Task: estimate the PBEsol ΔSCF on HSE06 geometries result for an Al atom (bonded to 4 O at 1.75 to 1.80 Å; 2.4 Å from the defect's centre; 4.2 Å into the amorphous Al2O3 from the interface) at an O vacancy (charge +2; 4.4 Å into the amorphous Al2O3 from the interface) in a stack of non-crystalline Al₂O₃ layer over a non-crystalline SiO₂ underlayer (remark: atoms' shifts narrowly missed their lab check; one small model of the interface; includes a wider rearrangement of the stack; the frozen core made Al's shifts 12% off in test molecules).
Answer: final-state (screening) part of the Al 2p shift (relative to the same atom without the defect) -0.15 eV